Simulation summary

trigonal K1 Mo1 O6 Te1 (P$\bar{3}$1c) by DFT-r2SCAN -> sizes of spin moments (with spin-orbit coupling, Mo) 0.43 μB
tetragonal Cr1 Mo1 Rh6 (P4/mmm) by DFT-r2SCAN -> colour CIELAB (L*) 88, colour CIELAB (a*) 2, colour CIELAB (b*) 0.00, colour CIELAB (C*) 2
cubic Ni5 Pd1 S8 (F$\bar{4}$3m) by r2SCAN+SOC -> orbital moments (spins along a, Pd) 0.018 μB
triclinic K4 O5 W1 (P$\bar{1}$) by DFT-r2SCAN -> electron density of states mass 0.91 m_e, effective density of conduction states at 300 K 2.2e+19 per cm³, distance to the next conduction band 0.09 eV, hole density of states mass 19 m_e, effective density of valence states at 300 K 2.1e+21 per cm³, distance to the next valence band 0.00 eV
hexagonal Cr1 Ni1 P1 (P$\bar{6}$2m) by DFT-r2SCAN -> states at the Fermi level per eV per atom of its element (Cr 3d) 0.38, states at the Fermi level per eV per atom of its element (Ni 3d) 0.17, states at the Fermi level per eV per atom of its element (P 3p) 0.11
monoclinic Br8 Ca1 Fe2 (C2/m) by r2SCAN+U+rVV10 -> mean spins with what they induce (Fe) 5 μB
hexagonal K$_{4}$Er(P$_{3}$O$_{9}$)$_{2}$Cl·3H$_{2}$O (P6$_{3}$/m) by DFT-r2SCAN -> bulk modulus 28 GPa
YAuAl2 (Cmcm) by DFT-r2SCAN -> plasma frequency 3.66 eV, rms Fermi velocity 6.26 ×10⁵ m/s, resistivity times mean free path 24.8 ×10⁻¹⁶ Ω m², lowest plasma frequency 3.50 eV, highest plasma frequency 3.83 eV, resistivity times mean free path along best axis 21.9 ×10⁻¹⁶ Ω m²